compound, symmetry, method, result
ThOs2Ge2, I4/mmm, r²SCAN, V_zz at the Th nucleus -37.0 ×10²¹ V/m²; quadrupole asymmetry parameter for thorium 0.00; unsigned quadrupole coupling constant (QCC) of Th 2786 MHz; highest Th NQR frequency 836 MHz; V_zz at the Ge nucleus 5.73 ×10²¹ V/m²; quadrupole asymmetry parameter for germanium 0.00
CrLiNa2Cl6, "R3, #146", r²SCAN+U shifted to the HSE06 gap, ordinary-ray index of refraction at a wavelength of 589 nm 1.79; refractive index n in the crystallographic c direction at λ = 589 nm 1.80
Mn12O5F19, "P1, #1", r²SCAN+U, mean net atomic charge of Mn from Bader analysis 1.77 e; mean net atomic charge of O from Bader analysis -1.18 e; mean net atomic charge of F from Bader analysis -0.81 e
Ga4Au2Sr3, "C2/m, #12", r²SCAN, strontium 4d density of states at the Fermi energy per eV per strontium atom 0.37; gold 5d density of states at the Fermi energy per eV per gold atom 0.085; gallium 4s density of states at the Fermi energy per eV per gallium atom 0.031; gallium 4p density of states at the Fermi energy per eV per gallium atom 0.60
ordered Sc1.5Al0.5N, "P63/mmc, #194", r²SCAN, R at λ = 450 nm 33 %; R at λ = 550 nm 43 %; R at λ = 633 nm 50 %; R at λ = 650 nm 48 %
alpha-Sn4Ir, -, r²SCAN, Drude plasma energy ħΩ_p 1.91 eV; rms band velocity at the Fermi level 3.57 ×10⁵ m/s; product of electrical resistivity ρ and carrier mean free path λ 51.0 ×10⁻¹⁶ Ω m²; minimum plasma energy ħω_p 1.43 eV; highest plasma frequency ω_p in any direction 2.62 eV; resistivity scaling figure of merit ρλ for the best axis 28.5 ×10⁻¹⁶ Ω m²
UAc3Tl3S8, "R-3m, #166", r²SCAN+rVV10, conduction-band effective mass parallel to the ab plane 2.0 m₀; c-axis electron effective mass 35 m₀
CoVP2O8, "P21/m, #11", r²SCAN+U, hole eff. mass (b direction) 2.4 m₀; a-axis hole effective mass 4.2 m₀; effective mass of holes along c* 22 m₀
TlCsSeO3, "P-3m1, #164", r²SCAN, density of states effective mass for electrons 0.54 m₀; effective density of states in the conduction band at 300 K 1e+19 cm^-3; gap to the next-higher conduction band 0.29 eV; effective mass of a hole (m*_h) 1.4 m₀; hole density-of-states effective mass 2.3 m₀; N_v at 300 K 8.7e+19 cm^-3
RbFeCrF6, C2, r²SCAN+U, computed band-gap energy 2.6 eV
CeFrTe2, "R-3m, #166", r²SCAN+rVV10, VBM-referenced center of mass of the occupied Te 5p partial DOS -1.97 eV
In6Cu4Y, "I-42m, #121", r²SCAN, V_zz at the Y nucleus 2.72 ×10²¹ V/m²; quadrupole asymmetry parameter for yttrium 0.00; V_zz at the Cu nucleus -1.91 ×10²¹ V/m²; quadrupole asymmetry parameter for copper 0.64; unsigned quadrupole coupling constant (QCC) of Cu 10.2 MHz; highest Cu NQR frequency 5.43 MHz
ordered Rb0.5Na0.5CoCl4, "P1, #1", r²SCAN+U+rVV10, m_e* at 6° from a 36 m₀
W2V, "Fmmm, #69", r²SCAN, g(E_F) 0.54 per eV per atom
NbInSr2O6, "P21/c, #14", r²SCAN, Pugh's ratio B/G 2.02; longitudinal speed of sound 6.67 km s⁻¹; speed of sound (transverse waves) 3.64 km s⁻¹; Debye-averaged speed of sound 4.06 km s⁻¹; Debye temperature θ_D 508 K; amorphous limit of the lattice thermal conductivity 1.4 W/m·K
ScLaTeO6, "P-31c, #163", r²SCAN, number of electrons in occupied 5s states per Te atom 0.7; VBM-referenced center of mass of the occupied Te 5s partial DOS -8.51 eV; number of electrons in occupied 5p states per Te atom 1.2; VBM-referenced center of mass of the occupied Te 5p partial DOS -4.71 eV; number of electrons in occupied 2p states per O atom 4.9; VBM-referenced center of mass of the occupied O 2p partial DOS -1.77 eV